Calculated properties

amorphous SiO₂ with Si-CH₃ at a density of 4.1 nm⁻², one impact of a neutral 25 eV Kr atom, 0° incidence, aim 0.1 Å from the highest Si atom, line of flight 1.28 Å from H at +1.7 Å and 1.40 Å from C at +0.8 Å relative to the top, T_slab = 0 K
functional: r2SCAN molecular dynamics
remark: the total energy wasn't well conserved; one trajectory, not a mean; a learned potential made the glass
kinetic energy of the retained atoms at the end of the 374 fs run: 8.77 eV
change in potential energy ΔU at the end of the trajectory, t = 374 fs: 6.76 eV
dissipated energy E_diss from damping that mimics the surrounding solid (end of run, 374 fs): 9.23 eV